Computed values

rev-vdW-DF2 run on Hf(HN(CH3)2)(N(CH3)2)Cp(NH) adsorbed on Hf/N-terminated HfN(100) (remark: some starts fell apart, so it may be short-lived) finished: largest Hf-C bond length inside the adsorbate = 2.61 Å, length of the longest C-C bond within the adsorbed species = 1.54 Å